4H-SiC [P63mc], Mo on Si's site, in its lowest form at each charge by DFT (r2SCAN) (remark: not checked against measurements) => transition level above valence band (+1/0) 0.86 eV, pressure coefficient of the transition level's height above the valence band (+1/0) 9 meV/GPa, pressure coefficient of the transition level's depth below the conduction band (+1/0) -7 meV/GPa
PZT 50/50 [R3m, rhombohedral], Cu_Ti by hybrid DFT (HSE06) (remark: less sure for a partly filled d or f shell; the host's gap is unsure; this method missed its lab check) => transition level above valence band (-1/-2) 0.80 eV, transition level below conduction band (-1/-2) 3.13 eV, transition level above valence band (-2/-3) 2.59 eV, transition level below conduction band (-2/-3) 1.34 eV
silicon carbodiimide nitride [Aea2, orthorhombic], O_i by hybrid DFT (HSE06) (remark: a lower state may be missing; the host's gap may be too narrow; this method missed its lab check) => transition level above valence band (0/-2) 2.89 eV, transition level below conduction band (0/-2) 2.93 eV
hexagonal La2O3 [P-3m1], Sb on La's site by r²SCAN with HSE06 band edges (remark: r2SCAN misplaces the host's 4f levels; the host's gap may be too narrow) => transition level above valence band (+2/0) 2.38 eV, transition level below conduction band (+2/0) 2.90 eV
HfZrO4 [Pc], W on Hf's site next to a vacancy of Hf, an ordered alloy, in its lowest form at each charge by DD-r²SCAN (remark: not checked against measurements) => transition level above valence band (-2/-3) 4.06 eV, pressure coefficient of the transition level's height above the valence band (-2/-3) 14 meV/GPa, pressure coefficient of the transition level's depth below the conduction band (-2/-3) 0 meV/GPa
GaAl7N8 [Cm], C on N's site, an ordered alloy, on the 2a site with 3 Al + 1 Ga neighbours at a mean 1.91 Å by hybrid DFT (HSE06) (remark: the host's gap may be too narrow; not checked against measurements) => transition level above valence band (+1/0) 0.61 eV, transition level below conduction band (+1/0) 4.62 eV, transition level above valence band (0/-1) 1.53 eV, transition level below conduction band (0/-1) 3.70 eV
zirconia [P42/nmc, tetragonal], C_Zr by r²SCAN with HSE06 band edges (remark: the host's gap may be too narrow; the carriers probably lie mostly on the host's atoms) => transition level above valence band (+4/+2) 1.44 eV, transition level below conduction band (+4/+2) 4.27 eV, transition level above valence band (+2/0) 1.64 eV, transition level below conduction band (+2/0) 4.07 eV
zinc-blende SiGe, Cu_Si, ordered phase of the alloy, minimum-energy defect configuration at each q by DFT (r2SCAN) (remark: the spin is unsure; not checked against measurements) => transition level above valence band (0/-1) 0.18 eV, pressure coefficient of the transition level's height above the valence band (0/-1) -6 meV/GPa, pressure coefficient of the transition level's depth below the conduction band (0/-1) -11 meV/GPa
calcium fluoride [Fm-3m, cubic], Sc_Ca by G0W0 from r²SCAN + r²SCAN relaxation energies (remark: less sure for a partly filled d or f shell; the host's gap may be too narrow; not converged with the cell's size; not checked against measurements) => transition level above valence band (+1/0) 8.77 eV
amorphous indium gallium zinc oxide (In:Ga:Zn = 2:1:3 in atomic ratio) with interstitial oxygen, at a site where it rests at charge 0 as a peroxide ion, with O bonded to Ga at 1.91 Å, In at 2.38 Å, and O bonded to Zn at 2.01 Å, Zn at 2.02 Å, Zn at 2.15 Å by hybrid DFT (HSE06) (remark: a learned potential made the glass; not checked against measurements, and a related check on crystals missed; one site in one model; includes a lasting rearrangement of the glass) => transition level above valence band (0/-2) 1.33 eV
cubic yttrium oxide, Mg_Y, Wyckoff position 24d, coordinated by 6 O at an average distance of 2.28 Å by DD-RSH-CAM (remark: the host's gap may be too wide; this method missed its lab check) => transition level above valence band (+3/+2) 1.38 eV, transition level below conduction band (+3/+2) 5.70 eV, transition level above valence band (+2/+1) 1.91 eV, transition level below conduction band (+2/+1) 5.17 eV
amorphous Si2N2O with one added Cu atom, most stable site in each amorphous cell, cell-averaged by HSE06 on r²SCAN geometries (remark: not checked against measurements; a learned potential made the glass; the guest binds to a flaw of the glass in some cells) => transition level above valence band (+1/-1) 2.72 eV